Calculated properties

Within GFN1-xTB (tight binding), SnSi5 (P3m1) is found to have a Hill shear modulus of 34.85 GPa, a VRH-averaged elastic modulus E of 90.70 GPa, a c11 of 123.9 GPa, a c12 of 52.75 GPa, a c13 of 45.14 GPa and a c33 of 151.9 GPa. Within PET-OMat-S (machine-learned potential), ordered NiGa0.4Al0.6 (P4/mmm, #123) is found to have a Hill shear modulus of 60.54 GPa, a VRH-averaged elastic modulus E of 160.6 GPa, a c11 of 190.8 GPa, a c12 of 136.5 GPa, a c13 of 135.9 GPa and a c33 of 191.1 GPa.